First-principles data

compound	space group	system	theory	remark	result
CoSi	P2_13	-	PBEsol + non-self-consistent spin-orbit coupling on rescaled r2SCAN geometries	-	DOS_bulk(EF) 0.158 states/(eV atom)
CH2CHCH2-covered Si-terminated CoSi2(111)	-	1.12 nm² cell	r2SCAN+rVV10//rev-vdW-DF2	not checked against measurements; the surface itself rearranges; a forced packing, past saturation	integral formation energy per adsorbate at 9.0 nm⁻², CH4(g)/H2(g) references 3.97 eV
isolated neutral Mg–Xe atom pair	-	lowest electronic state found, relative to the separate atoms	scalar-relativistic CCSD(T)	not checked against measurements	potential energy of interaction with the atoms 1.8 Å apart 9.409 eV; potential energy of interaction with the atoms 2 Å apart 5.183 eV; potential energy of interaction with the atoms 2.2 Å apart 2.973 eV; potential energy of interaction with the atoms 2.4 Å apart 1.788 eV; potential energy of interaction with the atoms 2.6 Å apart 1.116 eV; potential energy of interaction with the atoms 2.8 Å apart 0.710 eV
AlBrI3 adsorbed on Al-terminated Al3Ti(110)	-	-	rev-vdW-DF2	this method missed its lab check	formation energy relative to Al(s), HBr(g), HI(g) and H2(g) -5.74 eV
θ-CuGa2	-	-	r2SCAN meta-GGA	not checked against measurements	area fraction of open FS sheets 69 %; closed electron pocket share of the Fermi surface area 13 %; closed hole pocket share of the Fermi surface area 18 %
polar orthorhombic (Pca21) HfO2 with Ba on 3.12% of the cation sites and compensating vacancies on 1.56% of the O sites	-	(111) film at 0% biaxial strain, one quasi-random Hf31BaO63 cell, uniform polarization reversal with oxygen crossing the cation planes, through Pbcm	DFT (PBEsol)	not checked against measurements	energy barrier for polarization reversal 157.9 meV per formula unit; energy of the polarization-reversed state with respect to the starting state, for a fixed dopant arrangement -0.1 meV per formula unit; Ps = ΔP/2 along the c axis 64.9 μC/cm²
Lu-doped wurtzite Al0.75Sc0.25N with Lu on 12.5% of cation sites	-	stress-free, one quasi-random Al30Sc12Lu6N48 cell	DFT-LDA	the same calculation in r2SCAN+rVV10 missed its lab check	squared thickness-mode coupling factor k_t² 27.0 %
amorphous HfO2 with 6.7 OH per nm²	-	reaction C6H6N* + H2 → aniline + H* at a full inhibitor layer of aniline (bound by aniline + OH* → C6H6N* + H2O; 4.2 per nm²), 1.19 nm² cell	optB88-vdW//r2SCAN+rVV10	r2SCAN+rVV10 missed its lab check on layers' densities and losses; one patch of a glass that a learned potential made	ΔE, separated reactants → adsorbed products 0.90 eV; ΔE_rxn (separated reactants → separated products) 1.67 eV; gaseous product desorption energy 0.77 eV
amorphous InGaZnO4 of low density (5.53 g/cm³)	-	Ga atom (bonded to 4 O; 3.61 Å from the defect) at interstitial H (charge -1; as a hydroxyl; nearest metals Zn at 2.4 Å, Zn at 2.5 Å, Zn at 2.6 Å, In at 3.3 Å and Ga at 3.4 Å)	HSE06 on r2SCAN geometries	such values missed their lab check; a learned potential made the glass; it may ionize in a larger cell; metals trap two of the electrons, and in HSE06 such forms are almost never as stable as charge +1; includes a lasting rearrangement of the glass	⁷¹Ga QCC (C_Q) -9.8 MHz
C-type O3Sc2	-	hydrogen on the oxygen site (H(O))	HSE06 hybrid DFT	the host's gap may be too narrow; this method missed its lab check	trap level Et − Ev (+/0) 5.13 eV; trap depth Ec − Et (+/0) 0.59 eV; trap level Et − Ev (0/−) 5.43 eV; trap depth Ec − Et (0/−) 0.28 eV
amorphous Si3N4 with 4.3 NH2 and 4.3 NH per nm²	-	reaction [C2H2N3]* + HfCl4 → Cl* + [C2H2N3]HfCl3 at a full inhibitor layer of 1,2,4-triazole (bound by triazole + NH2* → C2H2N3* + NH3; 3.4 per nm²), less one molecule per cell,, 1.16 nm² cell, gas at 10 Pa	transition-state theory on optB88-vdW//r2SCAN+rVV10	not checked against measurements; its edge-sharing tetrahedra may be unusually reactive; one patch of a glass that a learned potential made; the slab has a lower form; with estimated vibrations	activation energy from the local Arrhenius slope for gaseous product desorption at 250 °C 0.92 eV; log10 of the desorption rate constant of the gaseous product in s⁻¹ at 250 °C 9.2
gas-phase dissociative electron attachment e⁻ + EtCpH → C7H9 (SMILES C[CH]C1=CC=CC1) + H⁻	-	parent molecule: 1-ethylcyclopentadiene	ωB97M-V//ωB97X-D3(BJ)	not checked against measurements	thermochemical onset at 0 K 2.58 eV
H-covered Ge(001)-2×1, with its top layer of Si	-	loss peak (mostly the Si-H stretch of SiH2 bonded to two Ge; the lower in wavenumber of 2 such) in the infrared difference spectrum (after less before, reacting groups only, field normal to the surface, 20 cm-1 line width) of the step H* + H* → H2(g) (with both atoms from the first of two neighbouring top atoms that aren't dimerised (SiH-H and SiH-H); each site atom also has an outer H), 2.6 nm² cell	r2SCAN+rVV10	not checked against measurements; this method's intensities are noisy on Si and Ge, and weak ones by twofold or more; the product may have lower forms	IR band strength lost per cell, taken as that of one line with the same peak amplitude 6.8 km/mol
rutile (O2Ti)	-	copper on the titanium site (Cu(Ti)), charge 0, spin 3/2, about C1 symmetry, nucleus: O with 1 Cu at 1.97 Å and 2 Ti at 2.14 to 2.17 Å, 1.97 Å from the atom with the most spin	r2SCAN on HSE06 geometries	a lower, rearranged state exists; in a test radical the isotropic part was over 25% off the all-electron value	isotropic hyperfine interaction with the oxygen-17 nucleus -47.7 MHz; anisotropic part b of the ¹⁷O hyperfine interaction (A∥ = a_iso + 2b) -35.0 MHz
gas-phase dissociative electron attachment e⁻ + Mo(CO)2(CNMe) → Mo(CO)(CNMe)⁻ + CO	-	CNMe: methyl isocyanide	CCSD(T)//ωB97X-D3(BJ)	not checked against measurements; some of this molecule's thresholds have a large triples correction	thermochemical onset at 0 K 1.19 eV
N_O in free-standing monolayer SnO	-	-	r2SCAN+rVV10 + SOC	such values missed their lab check	trap level Et − Ev (+/0) -0.05 eV; trap depth Ec − Et (+/0) 3.46 eV; Fermi-level position of the +1/0 charge-state transition, with the vacuum level as zero -5.91 eV; trap level Et − Ev (0/−) 1.15 eV; trap depth Ec − Et (0/−) 2.26 eV; Fermi-level position of the 0/-1 charge-state transition, with the vacuum level as zero -4.71 eV